DFT results

| Compound | Symmetry | Functional | Remark | Mixing energy relative to CaGa4 and CaSi4 in the C2/m structure [meV atom⁻¹] |
|---|---|---|---|---|
| Ga3CaSi | I4mm | MACE-MPA-0 (machine-learned potential) | doubtful: the cell and its end members may not have kept one structure | 22.46 |